* 2D GeSe (monolayer, SnS prototype), polar mode amplitude set to zero at the polar-phase cell parameters, biaxial strain -2%: r²SCAN (remark: not checked against measurements; the gap closes away from the polar form, so it's sensitive to the k-mesh) relative energy E_rel with the polar configuration as reference 625.62 meV per 4-atom cell
* 1L-SnS (SnS-type), polar mode amplitude set to zero at the polar-phase cell parameters, biaxial strain -4%: HSE06 on r2SCAN+rVV10 geometries (remark: not checked against measurements) relative energy E_rel with the polar configuration as reference 43.82 meV per 4-atom cell
* 2D SnTe (monolayer, SnS prototype), polar mode amplitude set to zero at the polar-phase cell parameters, biaxial strain +4%: r2SCAN+rVV10 (remark: not checked against measurements) relative energy E_rel with the polar configuration as reference 95.93 meV per 4-atom cell
* an SnS-type monolayer of SnSe, at +4% biaxial strain, in a form with the cell's two metals shifted opposite ways, on the polar form's lattice: r2SCAN+rVV10 (remark: not checked against measurements) relative energy E_rel with the polar configuration as reference 91.77 meV per 4-atom cell
* an SnS-type monolayer of GeS, at -2% strain along the zigzag axis with the other axis held, in a form with the polar displacement turned along the zigzag axis, on the polar form's lattice: LDA (remark: not checked against measurements) relative energy E_rel with the polar configuration as reference 81.93 meV per 4-atom cell